{"formula": "LiMn5Cl12", "sg": "C2/m", "xc": "r2SCAN+U+rVV10", "n(Mn 3d) per atom summed over filled states": 5.2, "band center ε_3d − E_VBM of occupied Mn states [eV]": -3.19, "n(Cl 3p) per atom summed over filled states": 5.6, "band center ε_3p − E_VBM of occupied Cl states [eV]": -2.70}
{"formula": "La3IrGa3Ge2", "sg": "P-62m", "xc": "DFT-r2SCAN", "n(La 5d) per atom summed over filled states": 2.2, "centre of gravity of the occupied La 5d states with respect to the Fermi energy [eV]": -2.66, "n(La 4f) per atom summed over filled states": 0.2, "centre of gravity of the occupied La 4f states with respect to the Fermi energy [eV]": -1.96, "n(Ir 5d) per atom summed over filled states": 7.9, "centre of gravity of the occupied Ir 5d states with respect to the Fermi energy [eV]": -2.90}
{"formula": "TiNbGeC", "sg": "P-6m2", "xc": "DFT-r2SCAN", "n(Ti 3d) per atom summed over filled states": 2.9, "centre of gravity of the occupied Ti 3d states with respect to the Fermi energy [eV]": -2.80, "n(Nb 4d) per atom summed over filled states": 4.1, "centre of gravity of the occupied Nb 4d states with respect to the Fermi energy [eV]": -3.43, "n(Ge 4s) per atom summed over filled states": 1.4, "centre of gravity of the occupied Ge 4s states with respect to the Fermi energy [eV]": -8.95}
{"formula": "ordered Rb1.5Li0.5ZnF4", "sg": "P-3m1", "xc": "DFT-r2SCAN", "n(Rb 4p) per atom summed over filled states": 6.0, "band center ε_4p − E_VBM of occupied Rb states [eV]": -7.26, "n(Zn 3d) per atom summed over filled states": 9.9, "band center ε_3d − E_VBM of occupied Zn states [eV]": -2.74, "n(F 2p) per atom summed over filled states": 5.8, "band center ε_2p − E_VBM of occupied F states [eV]": -1.47}
{"formula": "Ba2Pd4CuGa3", "sg": "P-4m2", "xc": "DFT-r2SCAN", "n(Ga 4s) per atom summed over filled states": 1.4, "centre of gravity of the occupied Ga 4s states with respect to the Fermi energy [eV]": -6.32, "n(Ga 4p) per atom summed over filled states": 2.2, "centre of gravity of the occupied Ga 4p states with respect to the Fermi energy [eV]": -2.63}
{"formula": "Sc5Sn2", "sg": "C2/c", "xc": "DFT-r2SCAN", "n(Sc 3d) per atom summed over filled states": 1.9, "centre of gravity of the occupied Sc 3d states with respect to the Fermi energy [eV]": -1.21, "n(Sn 5s) per atom summed over filled states": 1.4, "centre of gravity of the occupied Sn 5s states with respect to the Fermi energy [eV]": -7.84, "n(Sn 5p) per atom summed over filled states": 3.3, "centre of gravity of the occupied Sn 5p states with respect to the Fermi energy [eV]": -2.62}
{"formula": "NbCr4Sn", "sg": "F-43m", "xc": "DFT-r2SCAN", "n(Nb 4d) per atom summed over filled states": 4.4, "centre of gravity of the occupied Nb 4d states with respect to the Fermi energy [eV]": -2.34, "n(Cr 3d) per atom summed over filled states": 5.2, "centre of gravity of the occupied Cr 3d states with respect to the Fermi energy [eV]": -2.09, "n(Sn 5s) per atom summed over filled states": 1.1, "centre of gravity of the occupied Sn 5s states with respect to the Fermi energy [eV]": -9.14}
{"formula": "PtAu", "sg": "Cmmm", "xc": "DFT-r2SCAN", "n(Pt 5d) per atom summed over filled states": 9.0, "centre of gravity of the occupied Pt 5d states with respect to the Fermi energy [eV]": -2.78, "n(Au 5d) per atom summed over filled states": 9.7, "centre of gravity of the occupied Au 5d states with respect to the Fermi energy [eV]": -4.10}
{"formula": "Rb2MnVS4", "sg": "Fddd", "xc": "r2SCAN+rVV10", "n(S 3p) per atom summed over filled states": 4.9, "band center ε_3p − E_VBM of occupied S states [eV]": -3.16}
{"formula": "C10H14ClMnN5O5", "sg": "P-1", "xc": "r2SCAN+rVV10", "n(Mn 3d) per atom summed over filled states": 5.2, "band center ε_3d − E_VBM of occupied Mn states [eV]": -1.71, "n(C 2p) per atom summed over filled states": 2.6, "band center ε_2p − E_VBM of occupied C states [eV]": -6.05, "n(O 2p) per atom summed over filled states": 4.8, "band center ε_2p − E_VBM of occupied O states [eV]": -5.00}
{"formula": "Zn2(PO4)F", "sg": "C2/c", "xc": "DFT-r2SCAN", "n(F 2p) per atom summed over filled states": 5.8, "band center ε_2p − E_VBM of occupied F states [eV]": -3.30}
{"formula": "K2Ce2PuS6", "sg": "C2/m", "xc": "r2SCAN+rVV10", "n(K 3p) per atom summed over filled states": 6.0, "centre of gravity of the occupied K 3p states with respect to the Fermi energy [eV]": -13.85, "n(Ce 5d) per atom summed over filled states": 1.9, "n(Ce 4f) per atom summed over filled states": 1.1, "centre of gravity of the occupied Ce 4f states with respect to the Fermi energy [eV]": -0.79, "n(Pu 6d) per atom summed over filled states": 2.0}
{"formula": "LaCeSi", "sg": "I4/mmm", "xc": "DFT-r2SCAN", "n(Ce 4f) per atom summed over filled states": 1.1, "centre of gravity of the occupied Ce 4f states with respect to the Fermi energy [eV]": -0.51, "n(Si 3p) per atom summed over filled states": 2.9, "centre of gravity of the occupied Si 3p states with respect to the Fermi energy [eV]": -1.62}
{"formula": "MoNi2Si2", "sg": "P4/mbm", "xc": "DFT-r2SCAN", "n(Mo 4d) per atom summed over filled states": 5.5, "centre of gravity of the occupied Mo 4d states with respect to the Fermi energy [eV]": -2.83, "n(Ni 3d) per atom summed over filled states": 8.9, "centre of gravity of the occupied Ni 3d states with respect to the Fermi energy [eV]": -2.88, "n(Si 3p) per atom summed over filled states": 2.9, "centre of gravity of the occupied Si 3p states with respect to the Fermi energy [eV]": -5.26}
{"formula": "ZrFeCoSi2", "sg": "I-4m2", "xc": "DFT-r2SCAN", "n(Zr 4d) per atom summed over filled states": 3.0, "centre of gravity of the occupied Zr 4d states with respect to the Fermi energy [eV]": -2.73, "n(Fe 3d) per atom summed over filled states": 7.1, "centre of gravity of the occupied Fe 3d states with respect to the Fermi energy [eV]": -1.76, "n(Co 3d) per atom summed over filled states": 8.0, "centre of gravity of the occupied Co 3d states with respect to the Fermi energy [eV]": -2.11}
{"formula": "Sr8PtBi5", "sg": "I-4", "xc": "r2SCAN+rVV10", "n(Pt 5d) per atom summed over filled states": 9.6, "centre of gravity of the occupied Pt 5d states with respect to the Fermi energy [eV]": -1.84, "n(Bi 6s) per atom summed over filled states": 1.8, "centre of gravity of the occupied Bi 6s states with respect to the Fermi energy [eV]": -9.72, "n(Bi 6p) per atom summed over filled states": 4.8, "centre of gravity of the occupied Bi 6p states with respect to the Fermi energy [eV]": -1.09}
{"formula": "La4Ti3O12", "sg": "R-3", "xc": "DFT-r2SCAN", "n(La 5d) per atom summed over filled states": 1.1, "band center ε_5d − E_VBM of occupied La states [eV]": -2.47, "n(La 4f) per atom summed over filled states": 0.2, "band center ε_4f − E_VBM of occupied La states [eV]": -1.53, "n(Ti 3d) per atom summed over filled states": 1.9, "band center ε_3d − E_VBM of occupied Ti states [eV]": -2.85}
{"formula": "Y4Pt3", "sg": "R-3", "xc": "DFT-r2SCAN", "n(Y 4d) per atom summed over filled states": 2.0, "centre of gravity of the occupied Y 4d states with respect to the Fermi energy [eV]": -2.60, "n(Pt 5d) per atom summed over filled states": 9.0, "centre of gravity of the occupied Pt 5d states with respect to the Fermi energy [eV]": -3.60}
{"formula": "GdPaRh2", "sg": "P21/m", "xc": "DFT-r2SCAN", "n(Gd 5d) per atom summed over filled states": 2.0, "centre of gravity of the occupied Gd 5d states with respect to the Fermi energy [eV]": -2.09, "n(Gd 4f) per atom summed over filled states": 7.0, "centre of gravity of the occupied Gd 4f states with respect to the Fermi energy [eV]": -5.24, "n(Pa 6d) per atom summed over filled states": 3.0, "centre of gravity of the occupied Pa 6d states with respect to the Fermi energy [eV]": -3.02}
{"formula": "YbNi3", "sg": "R-3m", "xc": "DFT-r2SCAN", "n(Yb 5d) per atom summed over filled states": 2.3, "centre of gravity of the occupied Yb 5d states with respect to the Fermi energy [eV]": -2.93, "n(Yb 4f) per atom summed over filled states": 13.6, "centre of gravity of the occupied Yb 4f states with respect to the Fermi energy [eV]": -0.63, "n(Ni 3d) per atom summed over filled states": 8.8, "centre of gravity of the occupied Ni 3d states with respect to the Fermi energy [eV]": -1.94}
{"formula": "Zr2CoIr3Si4", "sg": "P-4m2", "xc": "DFT-r2SCAN", "n(Si 3p) per atom summed over filled states": 2.9, "centre of gravity of the occupied Si 3p states with respect to the Fermi energy [eV]": -4.36}
{"formula": "Mg4RhPt", "sg": "C2/m", "xc": "DFT-r2SCAN", "n(Rh 4d) per atom summed over filled states": 8.9, "centre of gravity of the occupied Rh 4d states with respect to the Fermi energy [eV]": -2.26, "n(Pt 5d) per atom summed over filled states": 9.5, "centre of gravity of the occupied Pt 5d states with respect to the Fermi energy [eV]": -3.49}
{"formula": "Eu3TiO6", "sg": "Cmc21", "xc": "DFT-r2SCAN", "n(O 2p) per atom summed over filled states": 4.8, "centre of gravity of the occupied O 2p states with respect to the Fermi energy [eV]": -3.84}
{"formula": "FePdIrO6", "sg": "P-31c", "xc": "r2SCAN+U", "n(Fe 3d) per atom summed over filled states": 5.6, "centre of gravity of the occupied Fe 3d states with respect to the Fermi energy [eV]": -6.34, "n(Pd 4d) per atom summed over filled states": 8.0, "centre of gravity of the occupied Pd 4d states with respect to the Fermi energy [eV]": -3.87, "n(Ir 5d) per atom summed over filled states": 6.3, "centre of gravity of the occupied Ir 5d states with respect to the Fermi energy [eV]": -4.65}